First-principles data

With r2SCAN on HSE06 geometries, we obtain for the Be–Ti complex (Be_Ga–Ti_Ga) in β-gallium sesquioxide (C2/m, #12) (+1 charge state, S = 1/2, on a 4-fold coordinated Ga site (mean Ga–O distance 1.84 Å) and a 6-fold one (mean Ga–O distance 2.00 Å), near-Cs symmetry) a total beryllium spin population of -0.01 electrons, a total gallium spin population of -0.02 electrons, a total oxygen spin population of 1.03 electrons and a total titanium spin population of 0.00 electrons.